DFT results

formula	symmetry	theory	magnetic moment per atom [μ_B/atom]
RbIrGe	P4/nmm	vdW-DF3-opt2	0.00
magnesium phosphide (Mg₃P₂)	P-3m1	HSE06	0.00
Ta₂Pt₂GaAl	R3m	HSE06	0.00
CrB-type HfAl	-	PBEsol	0.00
Rb₂SiH₆	Fm-3m	r²SCAN	0.00
HgPdCl6	R-3c	r2SCAN+rVV10	0.00
KBa2VO5	I4/mcm	r2SCAN+rVV10	0.00
Na3PS4	I-43m	PBEsol	0.00
PdBi₂	Fm-3m	r²SCAN	0.00
OsRhAl₂	I4/mmm	r²SCAN	0.00
TlAsO₃	Pma2	HSE06	0.00
ZrSnN₂	R-3m	r²SCAN	0.00
CsPt4P2	Cmmm	r²SCAN	0.00
MgRh6Ir	Fm-3m	PBEsol	0.00
BaIrSi	P2₁3	r²SCAN	0.00
HfHg	P4/nmm	r²SCAN	0.00
Li₄Sr₃CaAs₄	P6₃mc	r2SCAN+rVV10	0.00
YPd₂Be₂	P4/mmm	PBEsol	0.00
CaTlPbBi	Pmmm	r2SCAN+rVV10	0.00
LiGeTaO5	Cc	r²SCAN	0.00
SiSeS	Cmmm	HSE06	0.00
Na₂AuAs	Cmcm	r²SCAN	0.00
Zr₄Ni₄Pb₃Bi	P-43m	r²SCAN	0.00
CaGaAlAs₂	P6₃mc	r2SCAN+rVV10	0.00